Computed values

[r2SCAN] Ca6CuAg3 (space group P21/m): volume per atom = 29.8 Å³ per atom
[r²SCAN+U+rVV10] K2MnAuBr6 (space group I4/m): volume magnetization μ_0M = 0.16 T
[r²SCAN+U+rVV10] CsMnI3 (space group P63/mmc): electron occupation of the 5p subshell per cesium atom = 6.0, centre of gravity of the occupied Cs 5p states with respect to the top of the valence band = -7.70 eV, electron occupation of the 3d subshell per manganese atom = 5.3, centre of gravity of the occupied Mn 3d states with respect to the top of the valence band = -3.75 eV, electron occupation of the 5p subshell per iodine atom = 5.6, centre of gravity of the occupied I 5p states with respect to the top of the valence band = -1.59 eV
[HSE06] Cs2Cd3SiAs4 (space group C222): calculated bandgap = 1.00 eV